We ran PBEsol+SOC on Sc4CoAl3 in P4/mmm and found that its density of states within about 0.4 eV of the Fermi level is 0.525 states/eV per atom, its largest spin moment on one atom is 0.915 μB and its largest orbital moment on one atom, in size is 0.047 μB. When substitutional titanium on the ruthenium site in FeSi-type ruthenium monosilicide (1 in every 16 substituted) is calculated with DFT-r2SCAN (remark: doubtful: the moment doesn't fit the electron count, so bands are partly filled on this k-mesh), the net spin moment of the cell is 1.411 μB and the largest spin moment on one atom is 0.223 μB. When a (110) film of Y5Te (~13 Å thick, outermost Y replaced by Lu) is calculated with vdW-DF-cx, the work function is 2.5 eV. We ran RS-DDH on rhombohedral Bi2Se3 in R-3m and found that its calculated widest gap near the Fermi level is 0.688 eV and its calculated gap between filled and empty levels is 0.688 eV. Experiment gives Bi2Se3 (R-3m) a band gap of 0.28 eV (tetradymite type). When substitutional oxygen on the fluorine site (site 4 of 6) in Bi2MgF12 in P-1, #2 (1 in every 24 substituted) is calculated with evGW@r2SCAN, the calculated widest gap near the Fermi level is 6.370 eV and the calculated gap between filled and empty levels is 6.370 eV. We ran DFT-r2SCAN on AlAu6La2 (11-20) in P-3m1, #164 (d_slab = 9.4 Å) and found that its mean distance to the nearest neighbour is 2.718 Å, its distance between the film's outermost nuclei is 9.206 Å and its shortest distance between two atoms is 2.507 Å. When the neutral tantalum vacancy in Ru6NbTa2Ti3 in I4/mmm, #139 (calculated in a cell of 24 atoms) is calculated with DFT-r2SCAN, the mean outward shift of the defect site's first shell of neighbours is 0.006 Å and the largest shift of a host atom is 0.115 Å. When L12 Pt3Ti is calculated with WC, the density of states within about 0.4 eV of the Fermi level is 0.779 states/eV per atom. We ran HSE03 on Al3GaInSb5 (010) in Cm, #8 (d_slab = 8.8 Å) and found that its calculated smallest direct gap is 1.162 eV. When AlCu2Ba (10-10) in R-3m, #166 (d_slab = 12.3 Å) is calculated with DFT-r2SCAN, the surface energy is 1.1 J/m². When substitutional rhodium on the titanium site in baddeleyite titania (1 in every 8 substituted) is calculated with DFT-PBEsol, the lattice constant a is 4.810 Å, the lattice constant b is 4.817 Å, the lattice constant c is 5.070 Å, the mean distance from the doped site to its 7 nearest neighbours is 2.084 Å and the change in volume per atom is 1.534 %. When Pt6MnY in P4/mmm, #123 is calculated with DFT-HSE06, the density of states within about 0.4 eV of the Fermi level is 0.497 states/eV per atom, the spin polarisation near the Fermi level is -2.89 % and the largest spin moment on one atom is 4.409 μB. We ran PET-MAD-S 1.6 (machine-learned potential) on GaIr2CaSi (100) in P4/nmm, #129 (d_slab = 4.1 Å) and found that its surface energy is 1.5 J/m². When the neutral magnesium vacancy (site 1 of 2) in Hg2MgTe3 in P3m1, #156 (relative to the pure elements, supercell of 48 atoms) is calculated with SevenNet-0+D3(BJ) (machine-learned potential), the formation energy is 2.1 eV. When substitutional aluminum on the zinc site in ZnMn4N3 in P63/mmc, #194 (25% Al doping) is calculated with rev-vdW-DF2, the density of states within about 0.4 eV of the Fermi level is 0.641 states/eV per atom, the spin polarisation near the Fermi level is -26.80 %, the net spin moment of the cell is 31.93 μB and the largest spin moment on one atom is 2.324 μB. When a sheet of Zr2Hf2S7Se in Cm, #8 (thickness 1 layer) is calculated with rev-vdW-DF2, the formation energy is -1.6 eV per atom.